Calculated properties

We ran HSE06 (partly with r²SCAN force constants) + T-matrix and Boltzmann transport on an As substitutional on C in 4H-SiC (4H, hexagonal carbon site, +1 charge state, defect density 1e20 cm⁻³, electron-phonon scattering neglected) (remark: the same calculation in r2SCAN missed its lab check on dopants that give free carriers; the defect's scattering is probably a little low) and found that its in-plane (⊥ c) lattice thermal conductivity at 300 K is 202 W/mK and its c-axis lattice thermal conductivity κL at 300 K is 179 W/mK.